DFT results

Q: What does DFT (r2SCAN) give for Ag3AuZn4 (I4/mmm)?
A: The incompressibility is 112 GPa.

Task: estimate the DFT (r2SCAN) result for AgCuZrSe3 (P21/m).
Answer: incompressibility 42 GPa